DFT results

Crystal & Case & Theory & Remark & Result \\
\hline
bare Cu(111) surface & reaction AlMe2(OiPr) → AlMe(OiPr)* + Me* (AlMe2(OiPr) = isopropoxodimethylaluminium) at a full inhibitor layer of acetic acid (bound by AcOH → C2H3O2* + ½ H2; 6.7 per nm²), less one molecule per cell,, 1.48 nm² cell & r2SCAN+rVV10 & an unconfirmed saddle; the inhibitors move aside, over an unknown barrier & Al–C distance of the forming or breaking bond in the activated complex 2.11 Å; Al–Cu distance of the forming or breaking bond in the activated complex 2.80 Å; C–Cu distance of the forming or breaking bond in the activated complex 2.59 Å \\
TaCp(CO)4 adsorbed on Si-terminated TaSi2(10-12) & - & rev-vdW-DF2 & the surface itself rearranges & shortest adsorbate-to-substrate Ta–Si bond distance 2.84 Å; shortest bond between an Ta atom of the adsorbate and an Ta atom of the surface 3.36 Å; shortest adsorbate-to-substrate C–Si bond distance 1.97 Å; shortest adsorbate-to-substrate C–Ta bond distance 2.23 Å; shortest adsorbate-to-substrate O–Ta bond distance 1.99 Å; longest Ta-C bond length in the adsorbate 2.54 Å \\
*MoO2F2 → *MoO2F + *F on Mo(110) predosed with boron to 23.2 atoms nm⁻² & 1.12 nm² cell & rev-vdW-DF2 & - & Mo–F distance in the transition state, breaking bond 1.95 Å; rigid-slab imaginary frequency at the first-order saddle point, given as a positive number 81 cm⁻¹; net atomic Bader charges summed over the adsorbate in the transition state -0.15 e; ZPE(TS) − ZPE(reactant state) -0.01 eV \\
cyclo[CCCCHCH]/RuAl(100) adsorption system (Al-terminated surface) & - & RPBE//rev-vdW-DF2 & the same calculation in rev-vdW-DF2 missed its lab check & formation energy referenced to gas-phase CH4 and H2 8.34 eV \\
fourth intermediate in the aqueous cleavage of the Si-N bond of Si(NH2)3-N(SiH3)2 (a cluster model of silicon nitride) by H3PO4 with H3O⁺ & 3 further explicit waters, etchant at 1 mol/L, its parts already together, associative path; at this point: adduct & ωB97M-V/SMD//B3LYP-D4 & - & Wiberg bond index of the Si–N bond to the leaving group 0.64; IAO partial charge of the central Si 1.72 e; charge of the departing N atom in the intrinsic atomic orbital basis -1.32 e \\
the gas-phase dissociative ionization e⁻ + HfCl3(OCH2CF3) → HfCl2(OCH2CF3)⁺ (rearranged) + Cl + 2 e⁻ & - & r2SCAN-D4//ωB97X-D3(BJ) & not checked against measurements & thermochemical threshold Eth(0 K) 11.90 eV \\
gaseous Ir(acac)(C2H4)⁻ & doublet, anion of: (acetylacetonato)(ethylene)iridium & ωB97X-D3(BJ) & - & Ir partial atomic charge (Hirshfeld) -0.02 e; net charge on the acac moiety from Hirshfeld population analysis -0.52 e; stockholder (Hirshfeld) charge on the coordinated ethene -0.46 e; Hirshfeld spin population ρ_spin(Ir) 0.97; Hirshfeld spin population on the acetylacetonato ligand 0.03; Hirshfeld spin population on the ethylene ligand 0.00 \\
the gas-phase dissociative electron attachment e⁻ + HfCl2I → HfCl2 + I⁻ & - & CCSD(T)//ωB97X-D3(BJ) & not checked against measurements; spin-contaminated & thermochemical threshold Eth(0 K) 0.62 eV \\
reaction Co(Me-amd)* + H* → Co* + HMe-amd* on Co/Si-terminated CoSi(100) & HMe-amd: N,N'-dimethylacetamidine, Me-amd: N,N'-dimethylacetamidinate & r2SCAN+rVV10//rev-vdW-DF2 & the same calculation in rev-vdW-DF2 missed its lab check; the energy of spin polarization is rev-vdW-DF2's; the saddle is only one stage's, and another may be higher; DFT didn't follow the whole path; the slab's lower magnetic state isn't used & ΔE‡ from the separately adsorbed reactants 1.71 eV \\
gas-phase dissociative ionization e⁻ + AcOnBu → CH3CH2CH2CH2O + CH3CO⁺ + 2 e⁻ & parent molecule: butyl acetate & B2GP-PLYP-D3(BJ)//ωB97X-D3(BJ) & this method's mean absolute error is over its lab check's limit & thermochemical threshold Eth(0 K) 11.10 eV \\
free-standing wurtzite (P6_3mc) ZnO(10-10) slab with 6 cation layers & 2×1 cell, with 3 H2O taken up on each face per 34 Å² cell & r2SCAN+rVV10 & not checked against measurements; some molecules are loosely bound and turn easily; sensitive to the arrangement of H; the k-mesh can miss a band edge & two-surface average ionization energy (IE) 6.17 eV; mean electron affinity of the two faces 4.62 eV; theoretical band gap (counting any surface states) 1.55 eV \\
bare Cu(111) versus amorphous Al2O3 with 7.2 OH per nm² & initial uptake of tetraisopropoxohafnium with no inhibitor, precursor at 10 Pa & transition-state theory on rev-vdW-DF2//r2SCAN+rVV10 (no better than guessing on published processes) & this method missed its lab check on sticking probabilities; first steps on ideal surfaces, not a film's selectivity; one patch of a glass that a learned potential made; the limits are for a further step that takes 1 s or no time; the slab has a lower form; this approach missed its lab check on selectivity; uptake on Al2O3 may be too high; uptake on Cu(111) may be too high & lower limit of log10 of the uptake-rate ratio Cu(111)/Al2O3 at 150 °C -2.8; lower limit of log10 of the uptake-rate ratio Cu(111)/Al2O3 at 250 °C -3.8; lower limit of log10 of the uptake-rate ratio Cu(111)/Al2O3 at 350 °C -4.4; orders of magnitude by which uptake on Cu(111) is faster than on Al2O3 at 150 °C, upper limit 0.0; orders of magnitude by which uptake on Cu(111) is faster than on Al2O3 at 250 °C, upper limit -0.7; orders of magnitude by which uptake on Cu(111) is faster than on Al2O3 at 350 °C, upper limit -1.7 \\